rev-vdW-DF2//r2SCAN+rVV10 run on α-cristobalite SiO₂(101) with single silanols (one OH per surface Si) at 4.9 per nm², reaction O-SiH3* + O3 → O-SiH2(OOOH)* (oxidant's insertion; following O-H* + SiH3(NiPr2) → O-SiH3* + HNiPr2; the grafted Si is bonded to one O of the surface), 1.63 nm² simulation cell (remark: not checked against measurements; one determinant describes ozone poorly) finished: energy barrier measured from the adsorbed state = 0.33 eV, apparent activation energy (TS relative to the separated reactants) = 0.07 eV, reverse activation barrier Ea(rev) = 3.68 eV, energetic span of the reaction path (largest rise from any state to a later one) = 0.33 eV
LAK on r2SCAN geometries run on a-In–Ga–Zn–O with cation ratio In:Ga:Zn = 3:1:1, In atom (bonded to 5 O; 3.93 Å from the defect) at an O vacancy (charge +2; the missing O was bonded to 2 In and 1 Ga; nearest metals Ga at 1.9 Å, In at 2.2 Å, In at 2.2 Å, In at 3.4 Å and In at 3.8 Å) (remark: such values missed their lab check, which had only other elements; a learned potential made the glass; includes a lasting rearrangement of the glass) finished: ¹¹⁵In C_Q = -258 MHz
PBEsol + Boltzmann transport with a constant mean free path run on PtZr₆Sb₂ (P-62m, no. 189), structure optimized with r2SCAN (remark: not checked against measurements) finished: transverse Lorentz-force magnetoresistance Δρ/ρ (mean over three axes, B × MFP = 100 T nm) = 0.99 %, transverse Lorentz-force magnetoresistance Δρ/ρ (mean over three axes, B × MFP = 1000 T nm) = 39 %, longitudinal orbital magnetoresistance Δρ/ρ at Bℓ = 100 T nm, averaged over three axes = 0.58 %, longitudinal orbital magnetoresistance Δρ/ρ at Bℓ = 1000 T nm, averaged over three axes = 21 %
PBEsol run on hydroxylated monoclinic HfO₂(-111) with terminal and bridging OH densities of 2.3 and 2.3 nm⁻² respectively, band of the rock of CH3 bonded to Si (the lower in wavenumber of 2 such; one mode per cell) at the reacting site after the step O-H* + SiMe2(NMe2)2 → O-SiMe2(NMe2)* + HNMe2, slab model with a cell area of 1.3 nm² (remark: not checked against measurements; the product may have lower forms) finished: IR intensity per cell with the field normal to the surface = 0.2 km/mol
DD-r2SCAN run on wurtzite GaN (P6₃mc, no. 186), boron-vacancy pair (B_Ga–V_Ga), μ_tot(q = +2) = 1 μB, μ_tot(q = +1) = 0 μB, q = +1 in a metastable atomic configuration (remark: the same atoms are lower as another defect; the spin is unsure; may be a broken-symmetry spin state; from an extrapolated curve; such barriers missed their lab check, and real ones can be far lower) finished: classical electron capture barrier at charge +2 from the configuration coordinate diagram = 1.93 eV
CCSD(T)//ωB97X-D3(BJ) run on gaseous GaH3(NHMe2), name: (dimethylamine)trihydridogallium (remark: not checked against measurements) finished: vertical IP = 9.87 eV, IP_ad (cation is a complex of weakly interacting fragments) = 8.23 eV
TASK run on near-interfacial V_N (F added) in Si₃N₄/Si(001), located in Si, interface 1 at a distance of 0.1 Å (remark: one site in one model; shallow levels aren't counted) finished: thermodynamically stable charge state across the entire band gap of Si = 0.00 e
LAK on r2SCAN geometries run on a-InGaZnO₄ (cooling rate 3 K/ps), H atom (neighbours Ga at 1.61 Å (which has 3 O), Zn at 1.72 Å (3 O); nearest O at 2.54 and 2.77 Å) at an O vacancy holding one H (charge +1; as H on metal; the missing O was bonded to 2 Ga and 1 Zn; nearest metals Ga at 1.7 Å, Zn at 1.8 Å, Ga at 2.1 Å, Zn at 3.6 Å and In at 3.6 Å) (remark: such values missed their lab check, which had only other elements; a learned potential made the glass; includes a lasting rearrangement of the glass) finished: nuclear quadrupole coupling constant C_Q of ²H = 0.103 MHz, η (EFG) = 0.12